First-principles data

| Compound | Case | Theory | Remark | Desorption energy of the gaseous product [eV] |
|---|---|---|---|---|
| Si(001)-(2×1)-Cl surface | reaction Si2H6(g) + Cl* → SiH3* + SiH3Cl(g) (exchange with a surface group; the two bonds swap partners) at a surface Ge atom next to Si, periodic surface cell, 2.36 nm² | ωB97M-V//r²SCAN+rVV10 | not checked against measurements; includes a rearrangement after desorption | 0.04 |
| Si(111) with a monolayer of H (one on each outermost Si atom) | etch step (*Si)3Si• + ClF3(g) → (*Si)3SiF + ClF2(g) (the dangling bond taking F from ClF3), supercell cross-section 1.15 nm² | r²SCAN+rVV10 | not checked against measurements; includes a rearrangement after desorption; other bonds change too | -0.48 |
| α-cristobalite SiO2(101) with 4.9 single silanols per nm² | reaction O-MoCl4* + HCOOH → O-MoCl3(O2CH)* + HCl (co-reactant's ligand exchange; following O-H* + MoCl5 → O-MoCl4* + HCl; the grafted Mo is bonded to one O of the surface), 1.63 nm² cell | rev-vdW-DF2//r²SCAN+rVV10 | not checked against measurements; includes a rearrangement after desorption | 0.04 |
| hydroxylated m-HfO2(-111), OH_t = 2.3 nm⁻² and OH_br = 2.3 nm⁻² (t = terminal, br = bridging) | reaction O-H* + Hf(NEtMe)4 → O-Hf(NEtMe)3* + HNEtMe (first ligand exchange), periodic surface cell, 1.31 nm² | HSE06-D3(BJ)//r²SCAN+rVV10 | not checked against measurements; includes a rearrangement after desorption | -0.12 |